First-principles data

1. ordered InAs0.75P0.25 (space group Cm): AM05 computed band gap 0.00 eV
2. HfPbGe2O8 (space group P2/m), in the HfSnGe2O8 lattice: PBEsol computed smallest direct gap 0.893 eV
3. CuAl7 (space group Fm-3m), in the AgAl7 lattice: PBEsol computed band gap 0.00 eV
4. TiTaCu (space group P4/nmm), in the TiWCu lattice: r2SCAN density of states within about 0.2 eV of the Fermi level 0.856 states/eV per atom, Drude plasma energy (mean over directions) 5.518 eV, Drude plasma energy (in the basal plane) 6.277 eV, Drude plasma energy (along c) 3.543 eV, resistivity times mean free path, ρλ (mean over directions) 7.483 10⁻¹⁶ Ω m², resistivity times mean free path, ρλ (in the basal plane) 5.767 10⁻¹⁶ Ω m²